La in place of Hf at the head-to-tail 90° domain wall on (011) in polar orthorhombic (Pca21) HfO2, a twin that exchanges b and c, by the operation (a,c,b), charge -1, defect at (0, 0, 0) of the non-polar parent's cell, one defect per 74 Å² of wall, wall moving with oxygen staying in its cation tetrahedron | PBEsol on r²SCAN+rVV10 geometries (remark: not checked against measurements; the periodic cell distorts the wall's potential step; the wall slides freely from some places; uncorrected for its images' field, which can attract the wall) | overall energy barrier for the domain wall to pass the defect, easier direction: 0.295 eV | overall barrier to wall passage through the defect, higher-barrier direction: 0.450 eV
N_O defect at the head-to-tail 90° (011) domain wall in Pca21 HfO2, a twin that exchanges b and c, by the operation (a,c,b), charge -1, defect at (0.25, 0.75, 0.75) of the non-polar parent's cell, 3-fold O site, one defect per 74 Å² of wall, wall moving with oxygen staying in its cation tetrahedron | HSE06 on r²SCAN+rVV10 geometries (remark: not checked against measurements; the periodic cell distorts the wall's potential step; the wall slides freely from some places; uncorrected for its images' field, which can attract the wall) | overall energy barrier for the domain wall to pass the defect, easier direction: 0.205 eV | overall barrier to wall passage through the defect, higher-barrier direction: 0.241 eV
silicon substituted on the hafnium site at the 180° domain wall on (100) in ferroelectric Pca2_1 HfO2, tetragonal mode preserved across the wall, polar layers in registry, charge state 0, defect at (0.5, 0, 0.5) in the nonpolar parent cell, one defect per 51 Å² of wall, wall motion with O remaining inside its cation tetrahedron | r²SCAN on r²SCAN+rVV10 geometries (remark: not checked against measurements; the wall slides freely from some places; the fixed cell favours places midway through a step; depends on the cell's width; a well on the path isn't counted) | overall energy barrier for the domain wall to pass the defect, easier direction: 1.594 eV | overall barrier to wall passage through the defect, higher-barrier direction: 1.594 eV
aluminum substituted on the hafnium site at the 180° domain wall on (100) in ferroelectric Pca2_1 HfO2, with the tetragonal pattern reversed and the polar layers in register, charge -1, defect at (0, 0, 0) of the non-polar parent's cell, one defect per 51 Å² of wall, wall moving with oxygen crossing the cation plane | r²SCAN on r²SCAN+rVV10 geometries (remark: not checked against measurements; the wall slides freely from some places; uncorrected for its images' field, which can attract the wall) | overall energy barrier for the domain wall to pass the defect, easier direction: 0.366 eV | overall barrier to wall passage through the defect, higher-barrier direction: 0.523 eV
Al in place of Zr at the 180° domain wall on (100) in polar orthorhombic (Pca21) ZrO2, with the tetragonal pattern reversed and the polar layers in register, charge -1, defect at (0, 0, 0) of the non-polar parent's cell, one defect per 51 Å² of wall, wall moving with oxygen crossing the cation plane | PBEsol on r²SCAN+rVV10 geometries (remark: not checked against measurements; the wall slides freely from some places; uncorrected for its images' field, which can attract the wall) | overall energy barrier for the domain wall to pass the defect, easier direction: 0.320 eV | overall barrier to wall passage through the defect, higher-barrier direction: 0.498 eV
a vacancy of Ga paired with O in place of N at the 180° domain wall on (21-30) in wurtzite GaN, an IDB* with a kink every 2½ cells, whose step moves those kinks, charge -2, defect at (0.333, 0.667, 0) and (-0.333, 0.333, 0) of the non-polar parent's cell, one defect per 87 Å² of wall | PBEsol on r²SCAN+rVV10 geometries (remark: not checked against measurements; uncorrected for its images' field, which can attract the wall) | overall energy barrier for the domain wall to pass the defect, easier direction: 1.716 eV | overall barrier to wall passage through the defect, higher-barrier direction: 1.836 eV
Sc_Al + V_N complex at the (11-20)-plane 180° domain wall in wurtzite AlN, inversion boundary with armchair geometry, translated as a flat plane, one defect of charge +1 per 107 Å² of boundary, on sites (0.333, 0.667, 0) and (-0.333, 0.333, 0) of the nonpolar prototype cell | LDA on r²SCAN+rVV10 geometries (remark: not checked against measurements; uncorrected for its images' field, which can attract the wall) | overall energy barrier for the domain wall to pass the defect, easier direction: 2.254 eV | overall barrier to wall passage through the defect, higher-barrier direction: 2.295 eV
(Si_Al, C_N) defect pair at the 180° domain wall parallel to (21-30) in hexagonal wurtzite AlN, IDB* inversion domain boundary, kinks every 2½ unit cells, wall step by motion of these kinks, defect charge 0, positions (0.333, 0.667, 0) and (-0.333, 0.333, 0) in units of the nonpolar parent's lattice vectors, 1 defect per 82 Å² of wall | PBEsol on r²SCAN+rVV10 geometries (remark: not checked against measurements) | overall energy barrier for the domain wall to pass the defect, easier direction: 1.360 eV | overall barrier to wall passage through the defect, higher-barrier direction: 1.430 eV | domain-wall motion barrier without the defect, for the same wall area: 0.940 eV
vacant O site at the 180° domain wall lying in the (010) plane of the polar o-phase (Pca2₁) of HfO2, wall without tetragonal-mode reversal or polar-layer shift, moving with O kept inside its metal tetrahedron, one q = +2 defect per 53 Å² of wall, located at (0.25, 0.75, 0.25) in the non-polar parent cell, 3-fold O site | LDA on r²SCAN+rVV10 geometries (remark: not checked against measurements; the wall slides freely from some places; uncorrected for its images' field, which can attract the wall) | overall energy barrier for the domain wall to pass the defect, easier direction: 0.787 eV | overall barrier to wall passage through the defect, higher-barrier direction: 0.808 eV
yttrium substituted on the hafnium site at the 180° domain wall on (110) in ferroelectric Pca2_1 HfO2, with the tetragonal pattern reversed and the polar layers in register, charge -1, defect at (0, 0, 0) of the non-polar parent's cell, one defect per 73 Å² of wall, wall moving with oxygen crossing the cation plane | r²SCAN+rVV10 (remark: not checked against measurements; depends on the cell's width; uncorrected for its images' field, which can attract the wall) | overall energy barrier for the domain wall to pass the defect, easier direction: 0.319 eV | overall barrier to wall passage through the defect, higher-barrier direction: 0.368 eV
gadolinium substituted on the hafnium site at the 180° domain wall on (010) in ferroelectric Pca2_1 Hf0.5Zr0.5O2, same tetragonal pattern in both domains, no polar-layer offset, cation species alternating by plane along [001], defect charge -1, site (0, 0, 0) of the nonpolar parent cell, wall area per defect 53 Å², wall moving by the shift-inside path (O stays within its cation tetrahedron) | r²SCAN+rVV10 (remark: not checked against measurements; uncorrected for its images' field, which can attract the wall) | overall energy barrier for the domain wall to pass the defect, easier direction: 0.337 eV | overall barrier to wall passage through the defect, higher-barrier direction: 0.483 eV
Si in place of Hf paired with a vacancy of O at the 180° domain wall on (010) in polar orthorhombic (Pca21) Hf0.5Zr0.5O2, with the tetragonal pattern kept and the polar layers in register, cations ordered in planes that alternate along c, charge 0, defect at (0, 0, 0) and (0.25, -0.25, 0.25) of the non-polar parent's cell, 3-fold O site, one defect per 53 Å² of wall, wall moving with oxygen staying in its cation tetrahedron | PBEsol on r²SCAN+rVV10 geometries (remark: not checked against measurements; the defect partly reverses its neighbours; the wall slides freely from some places; only estimated from the clean wall's barrier) | overall energy barrier for the domain wall to pass the defect, easier direction: 1.068 eV | overall barrier to wall passage through the defect, higher-barrier direction: 1.173 eV
dopant–vacancy pair (La on the Hf site, O vacancy) at the head-to-tail 90° (011) domain wall in the Pca21 phase of Hf0.5Zr0.5O2, a twin that exchanges b and c, by the operation (a,c,b), cations ordered in planes that alternate along a, charge +1, defect at (0, 0, 0) and (0.25, -0.25, -0.25) of the non-polar parent's cell, 3-fold O site, one defect per 75 Å² of wall, wall moving with oxygen staying in its cation tetrahedron | PBEsol on r²SCAN+rVV10 geometries (remark: not checked against measurements; the periodic cell distorts the wall's potential step; the wall slides freely from some places; only estimated from the clean wall's barrier; uncorrected for its images' field, which can attract the wall) | overall energy barrier for the domain wall to pass the defect, easier direction: 0.653 eV | overall barrier to wall passage through the defect, higher-barrier direction: 0.653 eV
vacant O site at the 180° domain wall lying in the (100) plane of the polar o-phase (Pca2₁) of Hf0.5Zr0.5O2, with the tetragonal pattern reversed and the polar layers in register, cations ordered in planes that alternate along c, charge +2, defect at (0.25, 0.25, 0.25) of the non-polar parent's cell, 4-fold O site, one defect per 51 Å² of wall, wall moving with oxygen crossing the cation plane | PBEsol on r²SCAN+rVV10 geometries (remark: not checked against measurements; the wall slides freely from some places; a well on the path isn't counted; uncorrected for its images' field, which can attract the wall) | overall energy barrier for the domain wall to pass the defect, easier direction: 0.429 eV | overall barrier to wall passage through the defect, higher-barrier direction: 0.492 eV
Sc in place of Ga paired with Sc in place of Ga at the 180° domain wall on (10-10) in wurtzite GaN, the zigzag inversion boundary IDB*, charge 0, defect at (0.333, 0.667, 0) and (-0.333, 0.333, -0.5) of the non-polar parent's cell, one defect per 99 Å² of wall, wall moving held flat | r²SCAN on r²SCAN+rVV10 geometries (remark: not checked against measurements) | overall energy barrier for the domain wall to pass the defect, easier direction: 3.640 eV | overall barrier to wall passage through the defect, higher-barrier direction: 3.666 eV | domain-wall motion barrier without the defect, for the same wall area: 3.418 eV
Y_Zr–V_O pair at the 180° domain wall lying in the (010) plane of the polar o-phase (Pca2₁) of ZrO2, wall without tetragonal-mode reversal or polar-layer shift, moving with O kept inside its metal tetrahedron, one q = +1 complex per 54 Å² of wall, located at (0, 0, 0) and (-0.25, -0.25, 0.25) in the non-polar parent cell, 3-fold O site | LDA on r²SCAN+rVV10 geometries (remark: not checked against measurements; the wall slides freely from some places; only estimated from the clean wall's barrier; uncorrected for its images' field, which can attract the wall) | overall energy barrier for the domain wall to pass the defect, easier direction: 1.262 eV | overall barrier to wall passage through the defect, higher-barrier direction: 1.276 eV
complex of Mg-for-Al and Hf-for-Al substitutions at a (11-20)-plane 180° domain wall in the wurtzite phase of AlN, inversion boundary with armchair geometry, translated as a flat plane, one defect of charge 0 per 107 Å² of boundary, on sites (0.333, 0.667, 0) and (-0.333, 0.333, -0.5) of the nonpolar prototype cell | PBEsol on r²SCAN+rVV10 geometries (remark: not checked against measurements) | overall energy barrier for the domain wall to pass the defect, easier direction: 1.921 eV | overall barrier to wall passage through the defect, higher-barrier direction: 1.979 eV | domain-wall motion barrier without the defect, for the same wall area: 1.873 eV
(Sc_Al, O_N) defect pair at the 180° domain wall parallel to (21-30) in hexagonal wurtzite AlN, IDB* inversion domain boundary, kinks every 2½ unit cells, wall step by motion of these kinks, defect charge +1, positions (0.333, 0.667, 0) and (-0.333, 0.333, 0) in units of the nonpolar parent's lattice vectors, 1 defect per 123 Å² of wall | r²SCAN+rVV10 (remark: not checked against measurements; uncorrected for its images' field, which can attract the wall) | overall energy barrier for the domain wall to pass the defect, easier direction: 1.727 eV | overall barrier to wall passage through the defect, higher-barrier direction: 1.793 eV
proton bound to O at the head-to-tail 90° domain wall on (101) in tetragonal PbTiO3, defect coordinates (0.5, 0.5, 0) referred to the nonpolar parent cell, charge q = +1, wall coverage of one defect per 89 Å² | PBEsol on r²SCAN+rVV10 geometries (remark: not checked against measurements; the periodic cell distorts the wall's potential step; uncorrected for its images' field, which can attract the wall; a lower bound) | overall energy barrier for the domain wall to pass the defect, easier direction: 0.177 eV | overall barrier to wall passage through the defect, higher-barrier direction: 0.191 eV
Al in place of Ti at the head-to-tail 90° domain wall on (101) in tetragonal PbTiO3, charge -1, defect at (0.5, 0.5, 0.5) of the non-polar parent's cell, one defect per 89 Å² of wall | r²SCAN+rVV10 (remark: not checked against measurements; the periodic cell distorts the wall's potential step; uncorrected for its images' field, which can attract the wall; a lower bound) | overall energy barrier for the domain wall to pass the defect, easier direction: 0.145 eV | overall barrier to wall passage through the defect, higher-barrier direction: 0.146 eV
(Sc_Ga, O_N) defect pair at the 180° domain wall parallel to (10-10) in hexagonal wurtzite GaN, zigzag IDB*, defect charge +1 e, positions (0.333, 0.667, 0) and (-0.333, 0.333, 0) in fractions of the non-polar parent unit cell, 1 defect/99 Å² of domain wall, wall constrained to stay flat while moving | r²SCAN+rVV10 (remark: not checked against measurements; the path didn't fully converge; uncorrected for its images' field, which can attract the wall) | overall energy barrier for the domain wall to pass the defect, easier direction: 3.726 eV | overall barrier to wall passage through the defect, higher-barrier direction: 3.744 eV
complex of B-for-Al and Sc-for-Al substitutions at a (11-20)-plane 180° domain wall in the wurtzite phase of AlN, inversion boundary with armchair geometry, translated as a flat plane, one defect of charge 0 per 107 Å² of boundary, on sites (0.333, 0.667, 0) and (-0.667, -0.333, 0) of the nonpolar prototype cell | r²SCAN on r²SCAN+rVV10 geometries (remark: not checked against measurements) | overall energy barrier for the domain wall to pass the defect, easier direction: 2.304 eV | overall barrier to wall passage through the defect, higher-barrier direction: 2.304 eV | domain-wall motion barrier without the defect, for the same wall area: 2.048 eV
silicon substituted on the zirconium site at the 180° domain wall on (100) in ferroelectric Pca2_1 ZrO2, with the tetragonal pattern reversed and the polar layers in register, charge 0, defect at (0, 0, 0) of the non-polar parent's cell, one defect per 51 Å² of wall, wall moving with oxygen crossing the cation plane | HSE06 on r²SCAN+rVV10 geometries (remark: not checked against measurements; the defect partly reverses its neighbours; the wall slides freely from some places; a well on the path isn't counted) | overall energy barrier for the domain wall to pass the defect, easier direction: 0.861 eV | overall barrier to wall passage through the defect, higher-barrier direction: 0.892 eV
tetragonal PbTiO3 with Ca replacing Pb at a head-to-tail 90° (101) domain wall, defect coordinates (0, 0, 0) referred to the nonpolar parent cell, charge q = 0, wall coverage of one defect per 89 Å² | PBEsol on r²SCAN+rVV10 geometries (remark: not checked against measurements; a lower bound) | overall energy barrier for the domain wall to pass the defect, easier direction: 0.155 eV | overall barrier to wall passage through the defect, higher-barrier direction: 0.158 eV | domain-wall motion barrier without the defect, for the same wall area: 0.047 eV
V_Al–O_N defect pair at the 180° domain wall on the (11-20) plane of wurtzite AlN, inversion boundary with armchair geometry, translated as a flat plane, one defect of charge -2 per 107 Å² of boundary, on sites (0.333, 0.667, 0) and (-0.333, 0.333, 0) of the nonpolar prototype cell | r²SCAN+rVV10 (remark: not checked against measurements; uncorrected for its images' field, which can attract the wall) | overall energy barrier for the domain wall to pass the defect, easier direction: 2.446 eV | overall barrier to wall passage through the defect, higher-barrier direction: 2.530 eV
Al_Hf–V_O pair at the 180° domain wall lying in the (100) plane of the polar o-phase (Pca2₁) of Hf0.5Zr0.5O2, with the tetragonal pattern reversed and the polar layers in register, cations ordered in planes that alternate along c, charge +1, defect at (0, 0, 0) and (-0.25, -0.25, 0.25) of the non-polar parent's cell, 3-fold O site, one defect per 51 Å² of wall, wall moving with oxygen crossing the cation plane | PBEsol on r²SCAN+rVV10 geometries (remark: not checked against measurements; the wall slides freely from some places; a well on the path isn't counted; uncorrected for its images' field, which can attract the wall) | overall energy barrier for the domain wall to pass the defect, easier direction: 0.933 eV | overall barrier to wall passage through the defect, higher-barrier direction: 1.029 eV
a vacancy of Pb at the head-to-tail 90° domain wall on (101) in tetragonal PbTiO3, charge -2, defect at (0, 0, 0) of the non-polar parent's cell, one defect per 89 Å² of wall | r²SCAN+rVV10 (remark: not checked against measurements; the periodic cell distorts the wall's potential step; uncorrected for its images' field, which can attract the wall; a lower bound) | overall energy barrier for the domain wall to pass the defect, easier direction: 0.154 eV | overall barrier to wall passage through the defect, higher-barrier direction: 0.246 eV
strontium substituted on the hafnium site at the 180° domain wall on (010) in ferroelectric Pca2_1 HfO2, tetragonal mode preserved across the wall, polar layers in registry, charge state -2, defect at (0, 0, 0) in the nonpolar parent cell, one defect per 53 Å² of wall, wall motion with O remaining inside its cation tetrahedron | r²SCAN on r²SCAN+rVV10 geometries (remark: not checked against measurements; the wall slides freely from some places; uncorrected for its images' field, which can attract the wall) | overall energy barrier for the domain wall to pass the defect, easier direction: 0.458 eV | overall barrier to wall passage through the defect, higher-barrier direction: 0.460 eV
tetragonal PbTiO3 with Fe replacing Ti at a head-to-tail 90° (101) domain wall, defect coordinates (0.5, 0.5, 0.5) referred to the nonpolar parent cell, charge q = -1, wall coverage of one defect per 89 Å² | r²SCAN+rVV10 (remark: not checked against measurements; the periodic cell distorts the wall's potential step; uncorrected for its images' field, which can attract the wall; a lower bound) | overall energy barrier for the domain wall to pass the defect, easier direction: 0.088 eV | overall barrier to wall passage through the defect, higher-barrier direction: 0.094 eV
La_Zr–V_O pair at the 180° domain wall lying in the (100) plane of the polar o-phase (Pca2₁) of ZrO2, with the tetragonal pattern reversed and the polar layers in register, charge +1, defect at (0, 0, 0) and (0.25, -0.25, -0.25) of the non-polar parent's cell, 3-fold O site, one defect per 51 Å² of wall, wall moving with oxygen crossing the cation plane | r²SCAN+rVV10 (remark: not checked against measurements; the wall slides freely from some places; uncorrected for its images' field, which can attract the wall) | overall energy barrier for the domain wall to pass the defect, easier direction: 0.964 eV | overall barrier to wall passage through the defect, higher-barrier direction: 1.225 eV
fluorine substituted on the oxygen site at the 180° domain wall on (100) in ferroelectric Pca2_1 HfO2, with the tetragonal pattern reversed and the polar layers in register, charge +1, defect at (0.25, 0.75, 0.25) of the non-polar parent's cell, 3-fold O site, one defect per 51 Å² of wall, wall moving with oxygen crossing the cation plane | r²SCAN on r²SCAN+rVV10 geometries (remark: not checked against measurements; the wall slides freely from some places; uncorrected for its images' field, which can attract the wall) | overall energy barrier for the domain wall to pass the defect, easier direction: 0.411 eV | overall barrier to wall passage through the defect, higher-barrier direction: 0.413 eV
scandium substituted on the zirconium site at the 180° domain wall on (010) in ferroelectric Pca2_1 ZrO2, tetragonal mode preserved across the wall, polar layers in registry, charge state -1, defect at (0, 0, 0) in the nonpolar parent cell, one defect per 54 Å² of wall, wall motion with O remaining inside its cation tetrahedron | r²SCAN on r²SCAN+rVV10 geometries (remark: not checked against measurements; the wall slides freely from some places; uncorrected for its images' field, which can attract the wall) | overall energy barrier for the domain wall to pass the defect, easier direction: 0.225 eV | overall barrier to wall passage through the defect, higher-barrier direction: 0.226 eV